DFT results

Within r2SCAN+U, NiSO₄ (1 1 1) [Cmcm] is found to have a surface energy of 0.71 J/m2. TlSc₃Sb₂Te₂ (0001) [R3̄m] was studied in r²SCAN, where its surface energy equals 0.21 J/m2. Rh₃Ge₂ (101̄1) [P3̄m1] was studied in r²SCAN, where its surface energy equals 1.63 J/m2. Ir₃Ta₂Ti₃O [P6₃/mcm] was studied in GGA-PBEsol, where its energy of formation equals -1.08 eV/atom. Within GGA-PBEsol, the (010) surface of TaNiPd4Au4 [Cmmm] (no spin) is found to have a work function of 5.20 eV. Within r2SCAN+rVV10, GdZn2RuN16H32Cl8 [P2/m] (remark: the magnetic order is undecided) is found to have a net moment of 0.13 μB/atom. Within HSE06, Tl4In3AlS8 [P63/mmc] is found to have a complexity factor of the holes in HSE06 of 4.1, a hole mass in HSE06, in the lightest direction of 0.15 mₑ, a hole mass in HSE06, in the heaviest direction of 2.25 mₑ, a least vertical distance from the holes' band to the next, near its edge, in HSE06 of 0.92 eV, an assured complexity factor of the holes in HSE06 of 4.1 and an assured density-of-states mass of the holes in HSE06 of 1.02 mₑ. Within r²SCAN, half-Heusler NiTiSb is found to have an energy of formation of -0.55 eV/atom. FeCoMgO₄ [Imma] was studied in r²SCAN, where its shear modulus equals 85 GPa and its Young's modulus equals 221 GPa. NiAgF₃ [Pnma] was studied in r²SCAN, where its net moment equals 0.00 μB/atom. Within r²SCAN, ZrThO₄ [P2₁] is found to have an energy of formation of -3.87 eV/atom. Cd₁₂Ag₂₁Cs₄ [P3̄] was studied in r2SCAN+rVV10, where its share of the equilibrium shape on its main form of face equals 75 % and its elongation of the equilibrium shape equals 1.